DFT results

We ran r2SCAN on trigonal BaCa3Si2O8 [P-3m1, No. 164] and found that its D_calc is 3.83 g/cc and its atomisation energy per atom is 6.13 eV/atom.
We ran r2SCAN+rVV10 on monoclinic NaH2PO4 (sodium dihydrogen phosphate) [Cc, No. 9] and found that its D_calc is 2.58 g/cc, its ΔE vs. competing phases is -6 meV atom⁻¹ and its atomisation energy per atom is 4.55 eV/atom. Experimentally, NaH2PO4 (P21/c) has a density of 2.36 g/cm³.
We ran r2SCAN+rVV10 on ZrI2 [R-3] and found that its D_calc is 5.60 g/cc, its ΔE vs. competing phases is 69 meV atom⁻¹ and its atomisation energy per atom is 3.94 eV/atom.
We ran r2SCAN on cubic LiCoGa2 [Fm-3m, No. 225] and found that its D_calc is 6.96 g/cc, its ΔE vs. competing phases is 53 meV atom⁻¹, its atomisation energy per atom is 3.22 eV/atom and its density of states at the Fermi energy is 0.49 per eV per atom.
When monoclinic BaAl2O(BO3)2 [Cm, No. 8] (NSP calculation) is calculated with r2SCAN, the D_calc is 3.05 g/cc and the atomisation energy per atom is 6.50 eV/atom.
We ran r2SCAN+U+rVV10 on hexagonal Rb3Fe2Cl9 [P63mc, No. 186] and found that its D_calc is 3.22 g/cc and its ΔE vs. competing phases is -19 meV atom⁻¹.
We ran r2SCAN on tetragonal ThMnCoGe2 [I4/mmm, No. 139] and found that its D_calc is 9.13 g/cc, its ΔE vs. competing phases is 39 meV atom⁻¹, its atomisation energy per atom is 4.87 eV/atom and its density of states at the Fermi energy is 0.43 per eV per atom.
We ran r2SCAN on orthorhombic UPd2Ga [Pnma, No. 62] and found that its D_calc is 11.49 g/cc, its ΔE vs. competing phases is 3 meV atom⁻¹, its atomisation energy per atom is 4.74 eV/atom and its density of states at the Fermi energy is 0.64 per eV per atom.
When Ti5CAs3 [P63/mcm] is calculated with r2SCAN, the D_calc is 6.19 g/cc, the ΔE vs. competing phases is 34 meV atom⁻¹, the atomisation energy per atom is 5.41 eV/atom and the density of states at the Fermi energy is 0.74 per eV per atom.
When monoclinic NaGaB2O5 [Cc, No. 9] is calculated with r2SCAN, the D_calc is 2.66 g/cc, the ΔE vs. competing phases is 64 meV atom⁻¹ and the atomisation energy per atom is 5.74 eV/atom.
We ran r2SCAN+U on tetragonal Co2TeO6 [P42/mnm, No. 136] and found that its D_calc is 6.57 g/cc and its ΔE vs. competing phases is 1 meV atom⁻¹.
When monoclinic LiFe3O5 [P21, No. 4] is calculated with PBE, the D_calc is 3.56 g/cc, the ΔE vs. competing phases is 18 meV atom⁻¹ and the atomisation energy per atom is 4.99 eV/atom.
We ran r2SCAN on cubic TaOs3 [Pm-3m, No. 221] and found that its D_calc is 20.94 g/cc, its atomisation energy per atom is 8.23 eV/atom and its density of states at the Fermi energy is 0.97 per eV per atom.
We ran r2SCAN+rVV10 on K2Be5C3N8 [P1] and found that its D_calc is 1.85 g/cc, its ΔE vs. competing phases is 29 meV atom⁻¹ and its atomisation energy per atom is 5.38 eV/atom.
We ran r2SCAN on monoclinic Be2ScF7 [C2/m, No. 12] and found that its D_calc is 1.94 g/cc, its ΔE vs. competing phases is 43 meV atom⁻¹ and its atomisation energy per atom is 5.54 eV/atom.
When NaTl2Bi [P4/mmm] is calculated with r2SCAN, the D_calc is 9.07 g/cc, the atomisation energy per atom is 2.04 eV/atom and the density of states at the Fermi energy is 0.61 per eV per atom.
We ran r2SCAN+rVV10 on rhombohedral CaPdF6 [R-3, No. 148] and found that its D_calc is 3.98 g/cc, its ΔE vs. competing phases is -75 meV atom⁻¹ and its atomisation energy per atom is 4.05 eV/atom. Experiment gives CaPdF6 (R-3) a density of 3.81 g/cm³ (LiSbF6 type, X-ray).
We ran r2SCAN+D4 on monoclinic La2Bi4O6Te3 [C2/m, No. 12] and found that its D_calc is 8.48 g/cc.
We ran r2SCAN+U on tetragonal ZnMnF4 [I41md, No. 109] and found that its D_calc is 4.40 g/cc and its ΔE vs. competing phases is 6 meV atom⁻¹.
When RbLuCdF6 [P-3] is calculated with r2SCAN, the D_calc is 6.26 g/cc and the atomisation energy per atom is 4.71 eV/atom.
When BaRe2Si2 [I4/mmm] is calculated with r2SCAN, the D_calc is 9.12 g/cc, the ΔE vs. competing phases is 195 meV atom⁻¹ and the density of states at the Fermi energy is 0.59 per eV per atom.
When monoclinic Th2C15 [C2/m, No. 12] (NSP calculation) is calculated with r2SCAN+rVV10, the D_calc is 5.74 g/cc, the atomisation energy per atom is 7.58 eV/atom and the density of states at the Fermi energy is 0.26 per eV per atom.
When monoclinic Gd2Cr2C3 [C2/m, No. 12] is calculated with r2SCAN, the D_calc is 7.82 g/cc, the ΔE vs. competing phases is 9 meV atom⁻¹, the atomisation energy per atom is 5.69 eV/atom and the density of states at the Fermi energy is 0.51 per eV per atom.
When orthorhombic Cs3Sr2CaBi3 [Pmmn, No. 59] is calculated with r2SCAN+rVV10, the D_calc is 4.81 g/cc, the ΔE vs. competing phases is 5 meV atom⁻¹ and the atomisation energy per atom is 2.70 eV/atom.